crystal  space group  case  theory  remark  result
triclinic Bi5S4SbTe5  P1, triclinic  neutral antisite bismuth on the tellurium sublattice (next to 2 Bi and 1 Sb), supercell size: 30 atoms, reference: pure elements  r2SCAN+D3(BJ)  -  formation energy 0.70 eV
orthorhombic Al7NiTi4  Immm, orthorhombic  neutral aluminum vacancy defect (next to 6 Al, 2 Ni and 4 Ti), supercell size: 36 atoms, reference: pure elements  GGA-PBEsol  -  formation energy 2.71 eV
triclinic MoSeTe3Ti  P-1, triclinic  neutral selenium vacancy defect, 24-atom host supercell  r2SCAN+rVV10  -  mean outward shift of the defect site's first shell of neighbours 0.382 Å; largest shift of a host atom 0.644 Å
orthorhombic BaPt2Sn6Sr  Amm2, orthorhombic  -  r²SCAN  -  formation energy -0.69 eV per atom
orthorhombic BaIn5Rh2  Immm, orthorhombic  (010)-oriented surface, 15.6 Å thick film  r²SCAN  -  density of states within about 0.2 eV of the Fermi level 0.508 states/eV per atom
cubic Ba2MgO6Se  Fm-3m, cubic  (110)-oriented surface, 5.6 Å thick film  SOGGA  -  ionization energy 5.07 eV
Heusler CuNi2Sb  -  neutral antisite copper on the nickel sublattice, 32-atom host supercell  LDA  -  density of states within about 0.4 eV of the Fermi level 0.498 states/eV per atom
rhombohedral O2SrTl2  R-3m, rhombohedral  2D form, 2-layer  rVV10  -  electron affinity 3.21 eV
orthorhombic PdZn5  Amm2, orthorhombic  (110)-oriented surface, 4.6 Å thick film  r²SCAN  doubtful  density of states within about 0.2 eV of the Fermi level 0.329 states/eV per atom
Y3Ag2Al7  R-3m  Zr substituting for Y (20-fold site), 8.33% Zr  GGA-PBEsol  -  density of states within about 0.4 eV of the Fermi level 0.364 states/eV per atom
Nb2Se3  P3m1  sheet, 3 layers  HISS  -  density of states within about 0.2 eV of the Fermi level 0.333 states/eV per atom
tetragonal GaInO6W  P-421m, tetragonal  -  r²SCAN  -  electron effective mass 0.65 electron masses
BiSb2GaTe6  Cm  -  HSE06+D3  -  mean spacing of the layers 10.59 Å
Cu2CdSnSe2Te2  Fmm2  Zn substituting for Cu, 1 in 8  r²SCAN  -  substitution energy -0.25 eV
IrPt8  I4/mmm  (001) surface, 3.9 Å film  HSE06  doubtful: it includes the strain energy of another functional's geometry  surface energy 2.04 J/m²
Pt3PdNi4  P4mm  (110) surface, 3.8 Å film  HSE06  doubtful  work function 5.05 eV